Task: estimate the DD-r2SCAN result for F on O's site next to F on O's site in θ-Al2O3 (C2/m) (in its lowest form at each charge) (remark: the supercell may bias an open shell's anisotropy; not checked against measurements).
Answer: lowest principal value of the elastic dipole tensor for q = -1, EF = E_VBM (positive = expansive) 2.1 eV, P2 (principal elastic dipole components ordered P1 ≤ P2 ≤ P3, positive = expansive), q = -1, EF = E_VBM 9.8 eV and largest principal elastic dipole component, q = -1, Fermi level referenced to and set at the VBM (positive sign for lattice dilation) 24.7 eV

Task: estimate the HSE06 on r2SCAN geometries result for an O atom (bonded to 3 In; 3.45 Å from the defect) at an O vacancy (charge +2; the missing O was bonded to 3 In; nearest metals In at 2.4 Å, In at 2.5 Å, Zn at 2.8 Å, In at 3.2 Å and In at 3.4 Å) in amorphous ternary oxide containing indium and zinc in a mole ratio of 2 to 1 (remark: such values missed their lab check; a learned potential made the glass).
Answer: oxygen-17 quadrupolar coupling C_Q 5.03 MHz

Q: What does rev-vdW-DF2 give for the saddle-point configuration for an inward F hop at the Cu(100) surface (the most weakly bound atom of an adsorbed layer of 5.1 F atoms/nm² (3 per cell), with the others left on the surface, between its most stable site on the surface and that 2.15 to 4.3 Å deep) (remark: the saddle leads to a state with another adatom moved)?
A: The largest shift in a host atom's position caused by all fluorine atoms in the cell is 1.22 Å and the substrate deformation energy per supercell caused by all its F atoms is 2.47 eV.

Task: estimate the r2SCAN on HSE06 geometries result for a palladium-for-silicon substitution in 4H-SiC (4H polytype, charge -1, spin 3/2, on the hexagonal site of Si, about C3v symmetry, nucleus: C with 3 Si at 1.83 to 1.84 Å and 1 Pd at 2.09 Å, 2.09 Å from the atom with the most spin) (remark: in a test radical the isotropic part was over 25% off the all-electron value).
Answer: isotropic ¹³C hyperfine coupling constant 21.8 MHz and ¹³C anisotropic hyperfine parameter b (A∥ = a + 2b) 8.09 MHz

Task: estimate the rev-vdW-DF2//r2SCAN+rVV10 result for Si–Co–Si-terminated CoSi2(111) dosed from the pristine state to 12.8 adsorbed S per nm² (1.10 nm² cell) (remark: a rebuilt layer, which a real surface needn't reach).
Answer: work function 5.56 eV and Φ(modified) − Φ(unmodified) 0.26 eV

Task: estimate the HISS result for O vacancy near the amorphous La2O3/amorphous HfO2 interface (5.7 Å into the amorphous La2O3 from interface 1, at a site bonded to 4 La) (remark: one site in one model; the glass itself may hold the carrier; the defect moves or rebonds away from this site; not converged with the cell's size; a lower structure may be missing; the same calculation in HSE06 missed its lab check).
Answer: E(+2/-1) − EV, with EV of amorphous La2O3 4.64 eV

Q: What does harmonic transition-state theory on r2SCAN+rVV10//rev-vdW-DF2 give for the elementary step Ir(acac)3* → Ir(acac)2* + acac* on Ir(111) with 1.9 acac nm⁻² preadsorbed (1.61 nm² cell, acac: acetylacetonate) (remark: the same calculation in rev-vdW-DF2 missed its lab check on clean surfaces' barriers; an adsorbed state may be short-lived; the barrier may be too high, as the path starts above the reactants' lowest state; DFT didn't follow the whole path; may be too fast, as any rise to the separated fragments isn't counted)?
A: The log10 of the forward rate constant in s⁻¹ at 200 °C is -6.9, the log10 of the forward rate constant in s⁻¹ at 300 °C is -4.1 and the log10 of the forward rate constant in s⁻¹ at 400 °C is -2.1.

Q: What does CCSD(T)//ωB97X-D3(BJ) give for the gas-phase ion-pair formation e⁻ + GeHEt3 → GeHEt2⁻ + C2H5⁺ + e⁻ (remark: not checked against measurements)?
A: The thermochemical threshold at 0 K is 10.01 eV.

Q: What does r2SCAN on r2SCAN+rVV10 geometries give for the reaction Hf-O + HCl → Hf-Cl + H-O of one molecule with one Hf-O bond in vitreous HfAl2O5 (mean over 3 typical bonds) (remark: the same calculation in r2SCAN+rVV10 missed its lab check on reaction energies; a learned potential made the glass; the search is unsure in glasses with a metal; many such bonds gave no path; at some sites the attacked bond doesn't fully break)?
A: The E(product) − E(empty glass) − E(free molecule) is 2.00 eV.

Task: estimate the HSE06 hybrid DFT result for interstitial O near SiO2 on the (0001) and (000-1) faces of 4H-SiC (0.6 Å into the amorphous SiO2 from interface 2, the C face, (000-1), of 4H-SiC against SiO2, bonded to 2 Si at charge 0, bonded to 2 Si at charge -2) (remark: one site in one model; the defect moves or rebonds away from this site).
Answer: net magnetic moment (spin only) in charge state 0 0.00 μ_B, minimum bond length at the O atom (O–Si bond), charge state 0 1.591 Å and Q(O) from IAO analysis, charge state 0 -0.91 e

Q: What does r2SCAN with semicore states give for an O atom (bonded to 3 In at 2.07 to 2.20 Å) in amorphous In-Ga-Zn oxide (In:Ga:Zn = 1:2:1) (defect-free, quenched sample 5) (remark: such values missed their lab check; a learned potential made the glass)?
A: The oxygen-17 quadrupolar coupling C_Q is 4.58 MHz.

Task: estimate the harmonic transition-state theory on RPBE//rev-vdW-DF2 result for the reaction cyclo[CCCHCHCH]* → CCHCHCHC* on Al-terminated D023-ZrAl3(110).
Answer: log10 of the forward rate constant in s⁻¹ at 200 °C 3.5, log10 of the forward rate constant in s⁻¹ at 300 °C 5.3, log10 of the forward rate constant in s⁻¹ at 400 °C 6.5 and 300 °C reverse rate constant, log10(k/s⁻¹) 10.3

Q: What does binary-encounter-Bethe (BEB) theory on G0W0 levels//ωB97X-D3(BJ) give for gaseous Ru(EtCp)Me (name: (ethylcyclopentadienyl)(methyl)ruthenium) (remark: not checked against measurements)?
A: The total ionisation cross section σ_ion for 50 eV electrons is 28.5 Å², the total ionisation cross section σ_ion for 70 eV electrons is 29.6 Å², the total ionisation cross section σ_ion for 100 eV electrons is 28.5 Å², the total ionisation cross section σ_ion for 200 eV electrons is 22.4 Å², the total ionisation cross section σ_ion for 500 eV electrons is 13.0 Å² and the total ionisation cross section σ_ion for 1000 eV electrons is 7.88 Å².

Task: estimate the rev-vdW-DF2 result for PF3 adsorbed on Al/Rh-terminated RhAl(110) precovered with 5.9 Al(CH3) per nm² (1.01 nm² cell) (remark: this method missed its lab check on clean surfaces; the layer rearranges into a higher form than its reference, and a lower one may exist).
Answer: binding energy to the surface (negative if bound) -0.90 eV and ΔE_ads relative to the clean surface (positive = weaker adsorption) 0.84 eV

Task: estimate the rev-vdW-DF2 result for a 4-atom Nb cluster on bare Ge(100), with buckled dimers (p(2×2)) (lowest form found, unreacted with the surface) (remark: the same calculation in r2SCAN+rVV10 missed its lab check; an atom lies within the surface; rests on an intact structure that is metastable against reacting with the surface; the flat form isn't level).
Answer: fragmentation energy into adsorbed clusters of 2 and 2 atoms 2.27 eV

Q: What does r2SCAN ΔSCF on r2SCAN+rVV10 geometries give for a C atom (bonded to 2 H, N and C; C-N 1.48 Å, C-C 1.52 Å) of intact adsorbed Hf(NEtMe)4 on fluorinated m-HfO2(-111) slab with 18.3 F atoms per nm² of surface (coverage 0.76 per nm²) (remark: its lab check passed, but had no case like this; the surface is metastable, as it has a lower form; a bond of the surface opens)?
A: The BE(C 1s) relative to E_vac of the surface prior to adsorption (single-line experimental calibration) is 292.42 eV.

Task: estimate the HSE06 on r2SCAN+rVV10 geometries result for Ba-doped, O-deficient tetragonal Hf0.5Zr0.5O2 (P42/nmc) with Ba on 3.12% of cation sites and compensating vacancies on 1.56% of O sites (clamped to the polar phase's (001) plane at -2% biaxial strain, in its own lowest orientation, one quasi-random Zr16Hf15BaO63 cell) (remark: not checked against measurements; the tetragonal cell is distorted, and is tetragonal only on average).
Answer: highest occupied state relative to that of the polar Pca2_1 film (anion alignment) 0.01 eV and conduction band minimum relative to that of the polar Pca21 film (aligned at the anions) -0.02 eV

Q: What does ωB97M-V with measured sublimation enthalpies and rev-vdW-DF2's formation energy of the solid give for the reaction 2 Ni(iPr-amd)2(g) + 1/2 Si2Cl6(g) + 15/2 H2(g) → Ni2Si(s) + 4 CH3CH(CH3)NCHCH3(g) + 4 CH3CHCH2(g) + 3 HCl(g) + 4 NH3(g) (iPr-amd: N,N'-diisopropylacetamidinate) (remark: this method missed its lab check)?
A: The ΔH_298K for the reaction is -0.33 eV.

Task: estimate the RPBE ΔSCF on r2SCAN+rVV10 geometries result for a Ru atom (bonded to 4 C, and to 4 W of the surface) of intact adsorbed (benzene)(1,3-cyclohexadiene)ruthenium on pristine W(110) (coverage 0.88 per nm²) (remark: not checked against measurements; partly dissociated, with a bond stretched by over 18%; less sure for a transition metal in a compound).
Answer: core-level Ru 3d5/2 binding-energy shift (relative to Ru bonded to 10 C in gaseous Ru(C6H6)(chd), after adding the adsorbate-free surface's work function) -1.06 eV

Q: What does r2SCAN with HSE06 band edges give for a potassium-for-aluminum substitution in ordered Ga0.125Al0.875N (Cm, monoclinic) (an ordered alloy, on the 2a site with 4 N neighbours at a mean 1.90 Å, in the growth that favours it most, with chemical potentials relative to the elements of -0.18 eV for K and -2.23 eV for Al) (remark: a lower state may be missing; not converged with the cell's size; not checked against measurements)?
A: The E_form at the VBM (q = -2) is 11.48 eV and the defect formation energy E^f for a mid-gap Fermi level is 6.25 eV.

Q: What does ωB97X-D3(BJ) give for the gas-phase reaction of HfCl4 with (CH3)3CNH2 to form Hf((CH3)3CNH)Cl3 by proton transfer and HCl elimination?
A: The ΔSr(T = 298 K, P = 1 bar) is -10.3 J/(mol K) and the ΔZPE of reaction is -13.9 kJ mol⁻¹.

Q: What does LAK on r2SCAN geometries give for an O atom (bonded to 4 Zn at 1.91 to 2.01 Å) in amorphous Ga-Zn oxide (Ga:Zn = 1:2) (defect-free, quenched sample 4) (remark: such values missed their lab check; a learned potential made the glass; the sign means little, as η is near 1)?
A: The oxygen-17 quadrupolar coupling C_Q is 1.63 MHz.

Q: What does RPBE//rev-vdW-DF2 give for the reaction Ni(Me-amd)2* → Ni(CH3NC(CH3)NCH2)(Me-amd)* + H* on Al/Ni-terminated NiAl(110) precovered with 21.9 Ni per nm² (1.64 nm² cell, Me-amd: N,N'-dimethylacetamidinate) (remark: the program warned about an electronic state)?
A: The saddle-point energy with respect to the gaseous reactant is -0.48 eV.

Q: What does PBEsol on HSE06 geometries give for a defect pair of a sulfur-for-oxygen substitution and a nitrogen-for-oxygen substitution in β-Ga2O3 (charge 0, spin 1/2, on the O site with 3 Ga at a mean 1.91 Å and the O site with 3 Ga at a mean 1.87 Å, about C1 symmetry, nucleus: O with 3 Ga at 1.84 to 1.94 Å, 3.03 Å from the atom with the most spin) (remark: this charge is never the stable one)?
A: The ¹⁷O isotropic hyperfine coupling constant is -0.62 MHz, the anisotropic ¹⁷O hyperfine coupling constant b (A∥ = a + 2b) is -4.10 MHz, the ¹⁷O CQ is 6.27 MHz and the Voronoi atomic spin population ρ is 0.024 electrons.

Task: estimate the LAK on r2SCAN geometries result for a Ga atom (bonded to 5 O; to 4 O without the defect; 3.67 Å from the defect) at an O vacancy (charge 0; the missing O was bonded to 3 Ga; nearest metals Ga at 1.4 Å, Ga at 1.6 Å, Ga at 2.6 Å, Ga at 3.3 Å and Ga at 3.3 Å) in amorphous ternary oxide containing gallium and zinc in a mole ratio of 5 to 1 (remark: such values missed their lab check; a learned potential made the glass; includes a lasting rearrangement of the glass).
Answer: C_Q (e²qQ/h) of ⁷¹Ga -19.5 MHz

Q: What does DD-PBE0 on HSE06 geometries give for a defect pair of the nitrogen self-interstitial and a germanium-for-aluminum substitution in w-AlN (charge +1, spin 1/2, about Cs symmetry, nucleus: Ge with 4 N at 1.83 to 1.86 Å, part of the defect, 1.83 Å from the atom with the most spin) (remark: the isotropic part lacks core polarization)?
A: The ⁷³Ge isotropic HF parameter a is 12.8 MHz and the ⁷³Ge anisotropic hf coupling A_aniso (A∥ = A_iso + 2A_aniso) is 0.48 MHz.

Task: estimate the HSE06 on r2SCAN geometries result for a Ga atom (bonded to 5 O; 3.07 Å from the defect) at an O vacancy with one H 2.8 Å away (charge -1; as H on metal; the missing O was bonded to 2 In and 2 Ga; the metals nearest to the vacant site are In at 1.8 Å, Ga at 1.9 Å, In at 2.2 Å, Ga at 2.5 Å and Ga at 3.6 Å) in amorphous ternary oxide containing indium and gallium in a mole ratio of 2 to 1 (remark: such values missed their lab check; a learned potential made the glass; metals trap two of the electrons, and in HSE06 such forms are almost never as stable as charge +1; includes a lasting rearrangement of the glass).
Answer: C_Q (e²qQ/h) of ⁷¹Ga -12.7 MHz

Task: estimate the rev-vdW-DF2 result for an ordered monolayer of the phosphonic acid C11H26NO3P (R-PO(OH)2 → RPO3H* + ½ H2, R = 11-aminoundecyl) on pristine Pt(111) (5 molecules per nm², 1 per cell) (remark: this kind of calculation missed its lab check; such tilts were far too large; includes a rearrangement of the surface).
Answer: tilt angle of the tails relative to the surface normal 33 degrees

Task: estimate the DFT (PBEsol) result for Al diffusion along the coincidence interface of Ru(0001) with Si-terminated 3C-SiC(111) (matched at 4:3 surface cells, rotated by 30°, SiC strained by 1.4% and 1.4%) (remark: the same calculation in r2SCAN missed its lab check; an idealized interface).
Answer: migration energy of the substitutional aluminum–ruthenium vacancy complex along [2-1-10] 1.83 eV and migration energy of the substitutional aluminum–ruthenium vacancy complex along [01-10] 1.83 eV

Q: What does LAK on r2SCAN geometries give for an O atom (bonded to 2 In and 2 Ga; 2.82 Å from the defect) at an O vacancy (charge 0; the missing O was bonded to 2 In and 2 Ga; nearest metals Ga at 1.6 Å, In at 1.8 Å, In at 2.5 Å, Ga at 2.8 Å and Zn at 2.9 Å) in a-InGaZnO (In:Ga:Zn = 2:3:1) (remark: such values missed their lab check; a learned potential made the glass)?
A: The oxygen-17 quadrupolar coupling C_Q is -2.80 MHz.

Q: What does DD-RSH-CAM give for a cadmium-for-beryllium substitution in bromellite (BeO) (remark: the host's gap may be too wide)?
A: The (+2/+1) level relative to the valence band maximum is 0.80 eV, the (+2/+1) level's depth below the conduction band minimum is 10.86 eV, the (+1/0) level relative to the valence band maximum is 1.54 eV and the (+1/0) level's depth below the conduction band minimum is 10.13 eV.

Task: estimate the harmonic transition-state theory on rev-vdW-DF2 result for Si2Cl6* dissociation to 2 SiCl3* on the Si termination of NbSi2(10-12), precovered with 13.7 F per nm² (1.53 nm² cell) (remark: this method missed its lab check on clean surfaces' barriers; the barrier may be too high, as the path starts above the reactants' lowest state; the surface itself rearranges; the layer rearranges into a higher form than its reference, and a lower one may exist; may include a further rebuilding of the surface; no saddle, and the path may rise further; may be too fast, as any rise to the separated fragments isn't counted).
Answer: log10 of the reactive sticking coefficient at 300 °C, neglecting site blocking by the layer -28.1